1. pyrochlore La2Zr2O7, neutral La monovacancy, lanthanum chemical potential at its upper limit: r2SCAN unrelaxed formation energy 15.78 eV, change of net moment 1 μB
2. NdMg2Pd9 (P4/mmm), neutral Nd monovacancy, neodymium chemical potential at its upper limit: r2SCAN unrelaxed formation energy 4.98 eV, change of net moment without 4f moments 0.0 μB